glassy HfSiO$_4$, reaction Si-O + HBr → Si-Br + H-O of one molecule with one Si-O bond, one 1.6 Å bond screened for low saddle-point and product energies, nearest neighbours 4 O for the attacked Si and 2 Si for the leaving O, whose bond angle is 130° by r2SCAN+rVV10 (remark: a learned potential made the glass; other bonds change too; the highest of 2 saddles; the attacked bond doesn't fully break; a higher saddle may lie on the way) -> zero-point correction to the transition-state energy (relative to the free gas and the empty glass) 0.03 eV
pristine Ru(0001), band of the symmetric C-H stretch of CH3 bonded to three Ru (one mode per cell) at the reacting site before the step Me* → CH2* + H* (earlier: Me is adsorbed alone), cell area 1.0 nm² by rev-vdW-DF2 (remark: not checked against measurements) -> infrared intensity (per cell, field normal to the surface) 0.1 km/mol
bare Co(0001) surface, surface Co atom (bonded to 9 Co, and to Br of the adsorbate; 0.1 Å above the adsorbate-free surface's top heavy atom; one of 6 alike) beside reacted Br2 (split into 2 × Br (on Co)), adsorbed at a surface density of 1.19 × 10¹⁴ per cm² by PBEsol ΔSCF on r2SCAN+rVV10 geometries (remark: other products may be lower; about the mean of a spin-split line) -> core-level Co 2p3/2 binding-energy shift (relative to the substrate's own line) -0.21 eV
Al,P-codoped polar orthorhombic Hf$_{0.5}$Zr$_{0.5}$O$_2$ (Pca2₁) with 6.25% Al and 6.25% P on the cation sites, no applied stress, one SQS realization with cell contents Hf$_{14}$Zr$_{14}$Al$_2$P$_2$O$_{64}$ by r2SCAN (remark: not checked against measurements) -> lattice constant a 5.282 Å, lattice constant b 5.022 Å, lattice constant c 5.089 Å
boron nitride (space group #216), N primary knock-on atom (PKA), E$_{PKA}$ = 29.7 eV, one run, T = 0 K, 184 atoms, CN = 4 (B), initial velocity ≈3° off [100] and 52° off the PKA→bonded neighbor vector, impact parameter b = 0.2 Å to N 3.6 Å ahead by r2SCAN (remark: not checked against measurements) -> energy stored in the relaxed damage 15.45 eV
gas-phase ion-pair formation e⁻ + SiF2(NHtBu) → SiF(NHtBu)⁺ + F⁻ + e⁻ by CCSD(T)//ωB97X-D3(BJ) (remark: not checked against measurements) -> thermochemical threshold energy at 0 K 9.92 eV
an O vacancy with added H near the interface of amorphous Al2O3 on amorphous SiO2, 0.5 Å into the amorphous SiO2 from interface 1 by r2SCAN (remark: one site in one model; the defect moves or rebonds away from this site; includes a wider rearrangement of the stack; not checked against measurements) -> binding energy (positive if bound) relative to a free H atom (charge 0 before and after) 1.47 eV, binding energy (positive if bound) relative to a free H atom (charge -1 before and after) 4.07 eV
initially bare GaN(10-10), after adsorbing 8.1 Cl per nm², 0.99 nm² cell by HSE06//r2SCAN+rVV10 (remark: a rebuilt layer, which a real surface needn't reach) -> shift of the vacuum level from the unmodified surface (against the potential deep in the slab) 2.23 eV
amorphous In-Ga-Zn oxide (In:Ga:Zn = 3:1:1), Zn atom (neighbours O at 1.92, 1.93 and 1.98 Å; H at 1.75 Å; nearest metal Ga at 2.96 Å; 1.75 Å from the defect) at an O vacancy holding two H (charge 0; as two H on metals; the missing O was bonded to 4 In; nearest metals In at 2.1 Å, In at 2.2 Å, In at 2.4 Å, In at 2.6 Å and In at 3.8 Å) by r2SCAN ΔSCF (remark: not checked against measurements; a learned potential made the glass; the structure isn't a minimum in HSE06) -> core-level Zn 2p binding-energy shift (relative to its element's mean in the defect-free film) 0.09 eV
Al$_4$Ca (space group #139), rearranged defect originating from N_Al, initial position: Al(4d) by RPBE (remark: not checked against measurements; a host atom left its site as it relaxed) -> formation energy relative to that of N's most stable site (extreme Al-rich limit, where a native defect costs no energy) 0.55 eV, formation energy relative to that of N's most stable site (extreme Ca-rich limit, where a native defect costs no energy) 0.00 eV, formation energy relative to that of N's most stable site (chemical potentials midway between their two extremes) 0.23 eV
clean rutile SnO$_2$ (110) surface, ordered monolayer of the sulfonic acid C18H38O3S (R-SO3H → RSO3* + H*, R = octadecyl, H* on a surface anion) by BEEF-vdW on rev-vdW-DF2 geometries (remark: not checked against measurements; sensitive to the slab's thickness; a small difference, which magnifies errors) -> reaction energy per added molecule (on going from 2.33 to 3.11 per nm², negative if favourable) -1.8 eV
fifth transition state in the aqueous cleavage of the Si-N bond of Si(NH2)2(OH)-NHSiH3 (a cluster model of silicon nitride) by HF, 2 further explicit waters, etchant at 1 mol/L, associative path; at this point: H transfer by ωB97M-V/SMD//B3LYP-D4 -> Si-N Wiberg bond order (bond to the leaving group) 0.50, intrinsic atomic orbital charge on the central Si 1.81 e, intrinsic atomic orbital charge on the leaving N -1.01 e
In-Ga-O in the amorphous phase (In:Ga at. ratio 1:5), O atom (of a hydroxyl; neighbours Ga at 1.86 Å (which has 4 O), Ga at 1.96 Å (5 O); H at 0.982 Å; 0.98 Å from the defect) at interstitial H (charge +1; as a hydroxyl; nearest metals Ga at 2.3 Å, Ga at 2.4 Å, Ga at 2.5 Å, Ga at 2.8 Å and Ga at 3.4 Å), broadening of 1 eV, energy axis shifted so the ZnO peak matches experiment by r2SCAN with a full core hole (remark: not checked against measurements; a learned potential made the glass; includes a lasting rearrangement of the glass) -> peak cross-section of the O K-edge absorption (1st of 2 peaks) 0.82 Mb, peak cross-section of the O K-edge absorption (2nd of 2 peaks) 1.37 Mb
Si(110) surface with all other surface sites capped by H, reaction SiCl4(g) → SiCl3* + Cl* (dissociative adsorption) at two top atoms that face each other across a trough (bare Si and bare Si), 1.25 nm² surface cell by HSE06-D3(BJ)//r2SCAN+rVV10 (remark: not checked against measurements) -> adsorption energy before reaction (negative if bound) -0.47 eV, reaction energy (from the separated reactants to the product) -2.48 eV
hydroxylated α-Al2O3(0001), with 5.1 terminal OH and 5.1 bridging OH per nm², etch step *Al + *OH + HBr(g) → *Al-Br + H2O(g) (HBr turning OH into H2O), 1.37 nm² cell by RPBE//r2SCAN+rVV10 (remark: not checked against measurements) -> reaction energy (from the separated reactants to the separated products, at the best site found) -0.27 eV
α-cristobalite SiO$_2$ (101) slab, NH$_2$ coverage 4.9 nm⁻², etch step (*O)3Si(NH2) + HF(g) + NH3(g) → (*O)3SiF + NH3(g) + NH3(g) (HF replacing NH2, with NH3 as the proton's relay), 1.63 nm² surface cell by r2SCAN+rVV10 (remark: the surface is metastable, as it has a lower form) -> change in the cell's outward dipole (after the step, with any gaseous product gone, from the surface before the step) -0.25 e Å